zinc-blende boron monoarsenide, Ta substituting for B (TaB) by DFT-r2SCAN → minimum Ta–B interatomic distance in charge state +2 2.18 Å, off-center displacement of Ta (charge state +2) 1.95 Å, minimum Ta–B interatomic distance in charge state +1 2.16 Å, off-center displacement of Ta (charge state +1) 1.98 Å, minimum Ta–B interatomic distance in charge state 0 2.13 Å, off-center displacement of Ta (charge state 0) 2.01 Å